First-principles data

1. MgO (magnesium oxide) (Fm-3m), complex formed by Sc on the Mg site and a vacant Mg site (Sc(Mg)–Va(Mg)), charge +1, spin 1, about C2v symmetry, nucleus: Sc with 6 O at 2.04 to 2.18 Å, part of the defect, 4.6 Å from the atom with the most spin: r²SCAN on HSE06 geometries (remark: not checked against measurements; HSE06, which gave the structure, may spread the hole too far) ⁴⁵Sc quadrupolar coupling constant CQ 7.83 MHz
2. ordered Hf0.5Zr0.5O2 (Pc), complex formed by F on the O site and Sc on the Hf site (F(O)–Sc(Hf)), polar orthorhombic phase, Hf and Zr in alternate (001) planes, charge +1, spin 1/2, on the O site with 2 Hf and 1 Zr at a mean 2.11 Å, about C1 symmetry, nucleus: Sc with 6 O at 2.07 to 2.25 Å and 1 F at 2.15 Å, part of the defect, 2.25 Å from the atom with the most spin: HSE (remark: not checked against measurements; a lower, rearranged state exists) ⁴⁵Sc quadrupolar coupling constant CQ 17.2 MHz, η_EFG 0.24